First-principles data

crystal & space group & method & result \\
\hline
Co$_{5}$Pt & Amm2 & r2SCAN & log moment slope with log volume 0.47; hydrostatic bulk modulus 227 GPa \\
BiGeSbO$_{6}$ & P$\bar{3}$1c & r2SCAN & r2SCAN gap without the coupling 3.02 eV \\
In$_{6}$TeO$_{12}$ & R$\bar{3}$ & r2SCAN & mean Bader charge (In) 2.00 e; mean Bader charge (Te) 3.43 e; mean Bader charge (O) -1.28 e \\
In$_{3}$Cr$_{2}$Cl$_{7}$ & C2/m & r2SCAN+U+rVV10 & band centre from the Fermi level (filled shells, Cl 3p) -4.59 eV \\
ScMgZr & P4/nmm & r2SCAN & electrons per atom (filled shells, Sc 3d) 1.9; band centre from the Fermi level (filled shells, Sc 3d) -0.95 eV; electrons per atom (filled shells, Zr 4d) 3.2; band centre from the Fermi level (filled shells, Zr 4d) -1.25 eV \\
LaFe$_{4}$Sb$_{12}$ & Im$\bar{3}$ & r2SCAN & sizes of spin moments (with spin-orbit coupling, Fe) 1.14 μB \\
TiNiPdIn & F$\bar{4}$3m & r2SCAN & absorption of a small sphere in water (400 to 700 nm) 12 μm²/μm³; absorption of a small sphere in water (700 to 1350 nm) 6.7 μm²/μm³ \\
Ti$_{4}$CrSi$_{3}$ & I4/mcm & r2SCAN & mean Bader charge (Ti) 1.16 e; mean Bader charge (Cr) 0.29 e; mean Bader charge (Si) -1.64 e \\
MnSnSb & Fddd & r2SCAN & sizes of spin moments (with spin-orbit coupling, Mn) 3.60 μB; net spin moment (with spin-orbit coupling) 3.30 μB per formula unit \\
cubic perovskite strontium nickelate & - & r2SCAN+U & site moments (Ni) 1.08 μB; site moments (O) -0.36 μB \\
MgZrTi2N & P4/mmm & r2SCAN & electrons per atom (filled shells, Zr 4d) 3.3; band centre from the Fermi level (filled shells, Zr 4d) -1.80 eV; electrons per atom (filled shells, Ti 3d) 2.8; band centre from the Fermi level (filled shells, Ti 3d) -1.62 eV; electrons per atom (filled shells, N 2p) 4.2; band centre from the Fermi level (filled shells, N 2p) -5.10 eV \\
Y$_{6}$BiAs$_{2}$Te$_{3}$ & C2/m & r2SCAN+rVV10 & elastic constant (C46) -9.9 GPa \\
Ni6SbSe2 & I4mm & r2SCAN & mean Bader basin volume (Ni) 11.3 Å³; mean Bader basin volume (Sb) 16.3 Å³; mean Bader basin volume (Se) 20.6 Å³ \\
Ca2Ni4ZnSn3 & P-4m2 & r2SCAN & volume 18.9 Å³ per atom \\
Na3NiGa2O6 & C2/m & r2SCAN+U & mean Bader charge (Na) 0.86 e; mean Bader charge (Ni) 1.42 e; mean Bader charge (Ga) 1.95 e; mean Bader charge (O) -1.31 e \\
YScNb$_{2}$Ge$_{2}$ & P4mm & r2SCAN & mean Bader basin volume (Y) 16.5 Å³; mean Bader basin volume (Sc) 13.2 Å³; mean Bader basin volume (Nb) 17.7 Å³; mean Bader basin volume (Ge) 27.9 Å³ \\
MgRhIrSi & F$\bar{4}$3m & r2SCAN & volume 13.3 Å³ per atom \\
Rb$_{2}$MnCl$_{5}$ & I4mm & r2SCAN+U+rVV10 & elastic constant (C11) 24.6 GPa; elastic constant (C12) 10.6 GPa; elastic constant (C13) 13.9 GPa; elastic constant (C33) 22.2 GPa; elastic constant (C44) 8.3 GPa; elastic constant (C66) 8.8 GPa \\
BaCe$_{2}$CuSe$_{5}$ & I4/mcm & r2SCAN+rVV10 & electron density of states mass 9.6 m_e; effective density of conduction states at 300 K 7.4e+20 per cm³; distance to the next conduction band of its spin 0.00 eV; hole mass 3.1 m_e; hole density of states mass 3.3 m_e; effective density of valence states at 300 K 1.5e+20 per cm³ \\
IrPt$_{4}$Zn$_{5}$ & P4/mmm & r2SCAN & interband ε2 (0.5 eV) 49; interband ε2 (0.75 eV) 34; interband ε2 (1 eV) 25; interband ε2 (1.25 eV) 18; interband ε2 (1.5 eV) 16; interband ε2 (2 eV) 13 \\
Cs$_{3}$AgHg$_{2}$Cl$_{8}$ & P$\bar{3}$m1 & r2SCAN+rVV10 & mean Bader basin volume (Cs) 39.0 Å³; mean Bader basin volume (Ag) 18.4 Å³; mean Bader basin volume (Hg) 25.1 Å³; mean Bader basin volume (Cl) 33.1 Å³ \\
Zr$_{3}$Ti$_{2}$Co$_{3}$ & Cmcm & r2SCAN & electrons per atom (filled shells, Zr 4d) 3.2; band centre from the Fermi level (filled shells, Zr 4d) -1.92 eV; electrons per atom (filled shells, Ti 3d) 2.9; band centre from the Fermi level (filled shells, Ti 3d) -1.93 eV; electrons per atom (filled shells, Co 3d) 7.9; band centre from the Fermi level (filled shells, Co 3d) -2.17 eV \\
potassium tetrabromoaluminate & Pnna & r2SCAN+rVV10 & energy above hull 0.0 meV/atom; cohesive energy 3.34 eV/atom; density 3.29 g/cm³ \\
Nb2Ni3Al & P63/mmc & r2SCAN & plasma frequency 3.38 eV; rms Fermi velocity 2.43 ×10⁵ m/s; resistivity times mean free path 11.9 ×10⁻¹⁶ Ω m²; lowest plasma frequency 3.24 eV; highest plasma frequency 3.63 eV; resistivity times mean free path along best axis 10.5 ×10⁻¹⁶ Ω m² \\
beta-MgAgSb & P4/nmm & r2SCAN & field gradient Vzz (Sb) 6.14 ×10²¹ V/m²; field gradient's asymmetry (Sb) 0.00; quadrupole coupling size (Sb) 80.7 MHz; highest NQR line (Sb) 24.2 MHz \\
CaIrSiN & P4/nmm & r2SCAN & absorption of a small sphere in water (400 to 700 nm) 19 μm²/μm³; absorption of a small sphere in water (700 to 1350 nm) 6.1 μm²/μm³ \\
Li2CuSb & F-43m & r2SCAN & elastic constant (C11) 81.9 GPa; elastic constant (C12) 45.0 GPa; elastic constant (C44) 65.2 GPa \\
Li$_{4}$YNp$_{3}$S$_{8}$ & R$\bar{3}$m & HSE06 & calculated band gap 1.00 eV \\
La$_{2}$NiO$_{3}$F$_{2}$ & Cccm & r2SCAN+U & mean Bader basin volume (La) 17.9 Å³; mean Bader basin volume (Ni) 8.8 Å³; mean Bader basin volume (O) 12.1 Å³; mean Bader basin volume (F) 12.8 Å³ \\
TmNiC$_{2}$ & Amm2 & r2SCAN & field gradient Vzz (Ni) -0.74 ×10²¹ V/m²; field gradient's asymmetry (Ni) 0.06; quadrupole coupling size (Ni) 2.89 MHz; highest NQR line (Ni) 1.44 MHz; field gradient Vzz (C) -2.61 ×10²¹ V/m²; field gradient's asymmetry (C) 0.24 \\
Pt$_{2}$AlCrO$_{8}$ & Immm & r2SCAN & sizes of spin moments (with spin-orbit coupling, Cr) 1.68 μB; net spin moment (with spin-orbit coupling) 1.29 μB per formula unit \\
MgIrP & P2$_{1}$/c & r2SCAN & field gradient Vzz (Mg) 0.96 ×10²¹ V/m²; field gradient's asymmetry (Mg) 0.90; quadrupole coupling size (Mg) 4.61 MHz; highest NQR line (Mg) 1.24 MHz; field gradient Vzz (P) -4.07 ×10²¹ V/m²; field gradient's asymmetry (P) 0.74 \\